chromium trichloride [C2/m, monoclinic]; r²SCAN+U+rVV10 and HSE06; highest polar LO phonon frequency 395 cm^-1
Tm$_2$OS$_2$ [P2$_1$/c, monoclinic]; r²SCAN; electronic contribution to the dielectric constant 5.77; phonon contribution to the static permittivity 10.6; refractive index n 2.40; double refraction 0.087; optical reflectivity at photon energies below E$_g$ 0.170; electronic contribution to the polarizability 13.4 Å³ per formula unit
CaBiO(PO$_4$) [P$\bar{1}$, triclinic]; HSE; electronic contribution to the dielectric constant 3.39; refractive index n 1.84; double refraction 0.101; optical reflectivity at photon energies below E$_g$ 0.088; electronic contribution to the polarizability 11.8 Å³ per formula unit
Zn3BeS4 [I-42m]; r²SCAN; Kurtz–Perry effective second-harmonic generation coefficient d$_{KP}$ 6.32 pm/V; largest nonlinear optical coefficient d with fundamental and second harmonic polarised in the same direction 8.63 pm/V; Miller's delta 0.078 pm/V
low-temperature tetragonal (LTT) Nd$_2$NiO$_4$; r²SCAN+U; Nd RMS displacement per axis at 298 K 0.072 angstrom; Ni RMS displacement per axis at 298 K 0.069 angstrom; O RMS displacement per axis at 298 K 0.090 angstrom
MgCrF$_6$ [R$\bar{3}$, rhombohedral]; r²SCAN+U; Mg RMS displacement per axis at 0 K 0.052 angstrom; Cr RMS displacement per axis at 0 K 0.038 angstrom; F RMS displacement per axis at 0 K 0.063 angstrom
CaSc$_2$ZrO$_6$ [R3, rhombohedral]; r²SCAN; electronic contribution to the dielectric constant 4.17; phonon contribution to the static permittivity 13.4; refractive index n 2.04; double refraction 0.067; optical reflectivity at photon energies below E$_g$ 0.117; electronic contribution to the polarizability 15.3 Å³ per formula unit
Ca3Al2N4 [C2/c], electrons; HSE06 + SOC; peak τ-scaled power factor σS²/τ at 300 K 5.2 ×10¹⁰ W/(m K² s); peak τ-scaled power factor σS²/τ at 600 K 14 ×10¹⁰ W/(m K² s); peak τ-scaled power factor σS²/τ at 900 K 25 ×10¹⁰ W/(m K² s)
LiMgPdSn-type TiFeCoAl, holes; r²SCAN + SOC (remark: The undoped crystal's own electrons and holes change the coefficient by 10 μV/K or more up to 10¹⁹ per cm³ at 600 K and up to 10²⁰ at 900 K, and the second set's often at heavier doping and lower temperature too. Those values hang on the gap, and on giving electrons and holes the same relaxation time. HSE06 gives these bands a gap of 1.43 eV); thermopower at 600 K for a doping level of 1e+18 cm⁻³ 92 μV/K; thermopower at 600 K for a doping level of 1e+19 cm⁻³ 286 μV/K; thermopower at 600 K for a doping level of 1e+20 cm⁻³ 225 μV/K; thermopower at 600 K for a doping level of 1e+21 cm⁻³ 85 μV/K
huntite-type terbium aluminum borate; r²SCAN (remark: signs depend on the cell's orientation); piezoelectric tensor component e$_{11}$ 0.96 C m⁻²; piezoelectric tensor component e$_{14}$ -0.35 C m⁻²
TmPtIn [P-62m]; r²SCAN; ω$_p$ 4.0 eV; Fermi-surface rms of the electron group velocity 0.44 ×10⁶ m/s; N_↑(E$_F$) + N_↓(E$_F$) 0.69 per eV per atom; electron–phonon coupling constant λ 0.52; transport e-ph coupling strength (λ$_{tr}$) 0.53; phonon energy at 50% of the integrated transport EPC strength λ$_{tr}$ 11 meV
magnesium hexafluorostannate [R$\bar{3}$, rhombohedral], electrons; HSE06 + SOC; thermopower at 300 K for a doping level of 1e+18 cm⁻³ -438 μV/K; thermopower at 300 K for a doping level of 1e+19 cm⁻³ -245 μV/K; thermopower at 300 K for a doping level of 1e+20 cm⁻³ -87 μV/K
molybdenum dinitride [P6$_3$/mmc, hexagonal]; r²SCAN; Fröhlich coupling constant α for holes 0.002; E$_b$ (hole polaron) 0.13 meV; polaron-renormalised hole mass 0.50 m_e; average LO phonon energy 81 meV
BaSi(PO$_4$)$_2$ [C2/m, monoclinic], electrons; HSE06 + SOC; thermopower at 300 K for a doping level of 1e+18 cm⁻³ -410 μV/K; thermopower at 300 K for a doping level of 1e+19 cm⁻³ -218 μV/K; thermopower at 300 K for a doping level of 1e+20 cm⁻³ -71 μV/K
ZnVMoO$_4$ [C2/c, monoclinic]; HSE; electronic contribution to the dielectric constant 5.24; refractive index n 2.29; double refraction 0.261; optical reflectivity at photon energies below E$_g$ 0.154; electronic contribution to the polarizability 11.1 Å³ per formula unit
ZnSnF$_4$ [P1, triclinic]; r²SCAN; mean vibrational wavenumber of the Zn sublattice 185 cm^-1; mean vibrational wavenumber of the Sn sublattice 115 cm^-1; mean vibrational wavenumber of the F sublattice 261 cm^-1